Within DFT-PBE, CsCl-type CsBr [Pm-3m] is found to have a theoretical band gap E_g of 4.2 eV. In experiments on it, the band gap is 7.3 eV (CsCl type, mostly low-temperature values).
Within DFT-PBE, open-framework Si (Si24) [Cmcm] (-2.25% biaxial strain in the (001) plane) is found to have a strain energy E_s of 13.46 meV per atom and an average in-plane stress (tensile positive) of -4.433 GPa.